DFT results

| compound | symmetry | system | observed | theory | remark | CBM effective mass [m_0] |
|---|---|---|---|---|---|---|
| lead strontium titanium oxide PbSrTi₂O₆ | P4mm, tetragonal | with the lattice vectors of BaSrTi₂O₆ | - | revPBE | doubtful | 0.70 |
| Li₂PNO₂ | Cmc2₁, orthorhombic | - | - | DFT (PBE) | - | 0.59 |
| tin tungsten oxide SnWO₅ | Pmn2₁, orthorhombic | under biaxial strain of -2% in the (001) plane | - | DFT (PBE) | - | 0.53 |
| BeY₂As₂Te | P6̄m2, hexagonal | with the lattice vectors of BeLa₂As₂Te | - | r2SCAN meta-GGA | - | 0.69 |
| cubic calcium zirconium trioxide | Pm3̄m, cubic | - | - | revPBE | - | 0.54 |
| TaVO5 | Pmn21 | - | - | DFT (PBEsol) | doubtful | 2.48 |
| orthorhombic tridymite (silicon(IV) oxide) | C222₁, orthorhombic | - | SiO2 (amorphous): electron mass 0.5 m_e (film, tunnelling effective mass, thermally grown thin oxide, Fowler-Nordheim tunnelling) | GLLB-SC | - | 0.59 |
| Ag₅PS₄I₂ | Amm2, orthorhombic | - | - | revPBE+D3(BJ) | - | 0.20 |
| anhydrous cadmium sulfate | Cmcm, orthorhombic | with the lattice vectors of MgSO₄ | - | LDA+U | - | 0.44 |
| ordered Cs₀.₅Rb₀.₅CdF₃ | Fm3̄m, cubic | - | - | DFT (PBE) | - | 0.42 |
| lithium silver hydride LiAgH₂ | R3̄m, rhombohedral | - | - | DFT (PBEsol) | - | 0.14 |
| WS2 | P63/mmc | - | - | GLLB-SC | - | 0.52 |